First-principles data

orthorhombic Y2RuIrGa (space group #44) / DFT (r2SCAN) / orbital-resolved DOS at E_F for Y 4d (eV⁻¹ per Y atom) 0.42 / orbital-resolved DOS at E_F for Ru 4d (eV⁻¹ per Ru atom) 0.67 / orbital-resolved DOS at E_F for Ir 5d (eV⁻¹ per Ir atom) 0.36 / orbital-resolved DOS at E_F for Ga 4s (eV⁻¹ per Ga atom) 0.039 / orbital-resolved DOS at E_F for Ga 4p (eV⁻¹ per Ga atom) 0.34
rhombohedral CaLa2N (space group #160) / r2SCAN+rVV10 / orbital-resolved DOS at E_F for Ca 3d (eV⁻¹ per Ca atom) 0.27 / orbital-resolved DOS at E_F for La 5d (eV⁻¹ per La atom) 0.27 / orbital-resolved DOS at E_F for La 4f (eV⁻¹ per La atom) 0.044 / orbital-resolved DOS at E_F for N 2p (eV⁻¹ per N atom) 0.063
orthorhombic Ba2AuZn3 (space group #69) / DFT (r2SCAN) / orbital-resolved DOS at E_F for Ba 5d (eV⁻¹ per Ba atom) 0.82 / orbital-resolved DOS at E_F for Au 5d (eV⁻¹ per Au atom) 0.039 / orbital-resolved DOS at E_F for Zn 3d (eV⁻¹ per Zn atom) 0.004
orthorhombic Sr2CuSn6 (space group #38) / DFT (r2SCAN) / orbital-resolved DOS at E_F for Sr 4d (eV⁻¹ per Sr atom) 0.37 / orbital-resolved DOS at E_F for Cu 3d (eV⁻¹ per Cu atom) 0.078 / orbital-resolved DOS at E_F for Sn 5s (eV⁻¹ per Sn atom) 0.038 / orbital-resolved DOS at E_F for Sn 5p (eV⁻¹ per Sn atom) 0.35
cubic ScIrCuSn (space group #216) / DFT (r2SCAN) / orbital-resolved DOS at E_F for Sc 3d (eV⁻¹ per Sc atom) 0.65 / orbital-resolved DOS at E_F for Ir 5d (eV⁻¹ per Ir atom) 0.44 / orbital-resolved DOS at E_F for Cu 3d (eV⁻¹ per Cu atom) 0.16 / orbital-resolved DOS at E_F for Sn 5s (eV⁻¹ per Sn atom) 0.040 / orbital-resolved DOS at E_F for Sn 5p (eV⁻¹ per Sn atom) 0.41
rhombohedral Ag4SnP10 (space group #160) / DFT (r2SCAN) / orbital-resolved DOS at E_F for Ag 4d (eV⁻¹ per Ag atom) 0.009 / orbital-resolved DOS at E_F for Sn 5s (eV⁻¹ per Sn atom) 0.017 / orbital-resolved DOS at E_F for Sn 5p (eV⁻¹ per Sn atom) 0.016 / orbital-resolved DOS at E_F for P 3p (eV⁻¹ per P atom) 0.017
cubic Ba2PdNbO6 (space group #225) / DFT (r2SCAN) / orbital-resolved DOS at E_F for Ba 5d (eV⁻¹ per Ba atom) 0.002 / orbital-resolved DOS at E_F for Pd 4d (eV⁻¹ per Pd atom) 0.54 / orbital-resolved DOS at E_F for Nb 4d (eV⁻¹ per Nb atom) 0.059 / orbital-resolved DOS at E_F for O 2p (eV⁻¹ per O atom) 0.094
orthorhombic Ba3AgIn2 (space group #65) / DFT (r2SCAN) / orbital-resolved DOS at E_F for Ba 5d (eV⁻¹ per Ba atom) 0.50 / orbital-resolved DOS at E_F for Ag 4d (eV⁻¹ per Ag atom) 0.016 / orbital-resolved DOS at E_F for In 5s (eV⁻¹ per In atom) 0.039 / orbital-resolved DOS at E_F for In 5p (eV⁻¹ per In atom) 0.45
orthorhombic NbFe3B2 (space group #65) / DFT (r2SCAN) / orbital-resolved DOS at E_F for Nb 4d (eV⁻¹ per Nb atom) 0.78 / orbital-resolved DOS at E_F for Fe 3d (eV⁻¹ per Fe atom) 0.89 / orbital-resolved DOS at E_F for B 2p (eV⁻¹ per B atom) 0.10
NiRu2Ir3 (space group P21/m) / DFT (r2SCAN) / orbital-resolved DOS at E_F for Ni 3d (eV⁻¹ per Ni atom) 0.90 / orbital-resolved DOS at E_F for Ru 4d (eV⁻¹ per Ru atom) 0.95 / orbital-resolved DOS at E_F for Ir 5d (eV⁻¹ per Ir atom) 0.71
MnWO4 (space group I-4m2) / r2SCAN+U / orbital-resolved DOS at E_F for Mn 3d (eV⁻¹ per Mn atom) 0.090 / orbital-resolved DOS at E_F for W 5d (eV⁻¹ per W atom) 0.042 / orbital-resolved DOS at E_F for O 2p (eV⁻¹ per O atom) 0.024
rhombohedral Sc3In3TiSe8 (space group #166) / r2SCAN+rVV10 / orbital-resolved DOS at E_F for Sc 3d (eV⁻¹ per Sc atom) 0.10 / orbital-resolved DOS at E_F for In 5s (eV⁻¹ per In atom) 0.023 / orbital-resolved DOS at E_F for In 5p (eV⁻¹ per In atom) 0.017 / orbital-resolved DOS at E_F for Ti 3d (eV⁻¹ per Ti atom) 0.88 / orbital-resolved DOS at E_F for Se 4p (eV⁻¹ per Se atom) 0.026
hexagonal La2PdGa3 (space group #194) / DFT (r2SCAN) / orbital-resolved DOS at E_F for La 5d (eV⁻¹ per La atom) 0.64 / orbital-resolved DOS at E_F for La 4f (eV⁻¹ per La atom) 0.078 / orbital-resolved DOS at E_F for Pd 4d (eV⁻¹ per Pd atom) 0.22 / orbital-resolved DOS at E_F for Ga 4s (eV⁻¹ per Ga atom) 0.044 / orbital-resolved DOS at E_F for Ga 4p (eV⁻¹ per Ga atom) 0.24
hexagonal LaAgSn (space group #194) / DFT (r2SCAN) / orbital-resolved DOS at E_F for La 5d (eV⁻¹ per La atom) 0.32 / orbital-resolved DOS at E_F for La 4f (eV⁻¹ per La atom) 0.029 / orbital-resolved DOS at E_F for Ag 4d (eV⁻¹ per Ag atom) 0.028 / orbital-resolved DOS at E_F for Sn 5s (eV⁻¹ per Sn atom) 0.005 / orbital-resolved DOS at E_F for Sn 5p (eV⁻¹ per Sn atom) 0.098
tetragonal Pd6AlSe2 (space group #107) / DFT (r2SCAN) / orbital-resolved DOS at E_F for Pd 4d (eV⁻¹ per Pd atom) 0.39 / orbital-resolved DOS at E_F for Al 3p (eV⁻¹ per Al atom) 0.11 / orbital-resolved DOS at E_F for Se 4p (eV⁻¹ per Se atom) 0.63
orthorhombic Y4GaS2 (space group #63) / DFT (r2SCAN) / orbital-resolved DOS at E_F for Y 4d (eV⁻¹ per Y atom) 0.86 / orbital-resolved DOS at E_F for Ga 4s (eV⁻¹ per Ga atom) 0.009 / orbital-resolved DOS at E_F for Ga 4p (eV⁻¹ per Ga atom) 0.23 / orbital-resolved DOS at E_F for S 3p (eV⁻¹ per S atom) 0.049
orthorhombic Sr2Ga5Ge (space group #63) / DFT (r2SCAN) / orbital-resolved DOS at E_F for Sr 4d (eV⁻¹ per Sr atom) 0.28 / orbital-resolved DOS at E_F for Ga 4s (eV⁻¹ per Ga atom) 0.047 / orbital-resolved DOS at E_F for Ga 4p (eV⁻¹ per Ga atom) 0.21 / orbital-resolved DOS at E_F for Ge 4s (eV⁻¹ per Ge atom) 0.043 / orbital-resolved DOS at E_F for Ge 4p (eV⁻¹ per Ge atom) 0.26
tetragonal Zr2Pd3Ag (space group #99) / DFT (r2SCAN) / orbital-resolved DOS at E_F for Zr 4d (eV⁻¹ per Zr atom) 0.46 / orbital-resolved DOS at E_F for Pd 4d (eV⁻¹ per Pd atom) 0.080 / orbital-resolved DOS at E_F for Ag 4d (eV⁻¹ per Ag atom) 0.020
Y2MnSi (space group Amm2) / DFT (r2SCAN) / orbital-resolved DOS at E_F for Y 4d (eV⁻¹ per Y atom) 0.83 / orbital-resolved DOS at E_F for Mn 3d (eV⁻¹ per Mn atom) 0.59 / orbital-resolved DOS at E_F for Si 3p (eV⁻¹ per Si atom) 0.19
hexagonal Sc2SeS (space group #194) / DFT (r2SCAN) / orbital-resolved DOS at E_F for Sc 3d (eV⁻¹ per Sc atom) 0.63 / orbital-resolved DOS at E_F for Se 4p (eV⁻¹ per Se atom) 0.032 / orbital-resolved DOS at E_F for S 3p (eV⁻¹ per S atom) 0.020
rhombohedral MgInTe2 (space group #166) / r2SCAN+rVV10 / orbital-resolved DOS at E_F for In 5s (eV⁻¹ per In atom) 0.38 / orbital-resolved DOS at E_F for In 5p (eV⁻¹ per In atom) 0.043 / orbital-resolved DOS at E_F for Te 5s (eV⁻¹ per Te atom) 0.007 / orbital-resolved DOS at E_F for Te 5p (eV⁻¹ per Te atom) 0.23
orthorhombic YZn10Al2 (space group #69) / DFT (r2SCAN) / orbital-resolved DOS at E_F for Y 4d (eV⁻¹ per Y atom) 0.57 / orbital-resolved DOS at E_F for Zn 3d (eV⁻¹ per Zn atom) 0.007 / orbital-resolved DOS at E_F for Al 3p (eV⁻¹ per Al atom) 0.21
Rh2GeSb (space group Pmc21) / DFT (r2SCAN) / orbital-resolved DOS at E_F for Rh 4d (eV⁻¹ per Rh atom) 0.15 / orbital-resolved DOS at E_F for Ge 4s (eV⁻¹ per Ge atom) 0.023 / orbital-resolved DOS at E_F for Ge 4p (eV⁻¹ per Ge atom) 0.11 / orbital-resolved DOS at E_F for Sb 5s (eV⁻¹ per Sb atom) 0.019 / orbital-resolved DOS at E_F for Sb 5p (eV⁻¹ per Sb atom) 0.10
orthorhombic Nb12RhPt3 (space group #47) / DFT (r2SCAN) / orbital-resolved DOS at E_F for Nb 4d (eV⁻¹ per Nb atom) 1.17 / orbital-resolved DOS at E_F for Rh 4d (eV⁻¹ per Rh atom) 0.63 / orbital-resolved DOS at E_F for Pt 5d (eV⁻¹ per Pt atom) 0.61